Computed values

## Ga2SnSi3O11 (P1)
rVV10 results
remark: without LO-TO splitting
highest optical phonon frequency at Γ: 1038 cm-1

## BaCa3O4 (P4/mmm)
HSE06 results
remark: without LO-TO splitting
highest optical phonon frequency at Γ: 513 cm-1

## VIr (Pm-3m)
r2SCAN results
remark: without LO-TO splitting
highest optical phonon frequency at Γ: 194 cm-1

## Cs$_2$Au$_2$HfSe$_3$S (P1, #1), cell parameters taken from Cs$_2$Ag$_2$HfSe$_3$S
r2SCAN results
remark: without LO-TO splitting
highest optical phonon frequency at Γ: 340 cm-1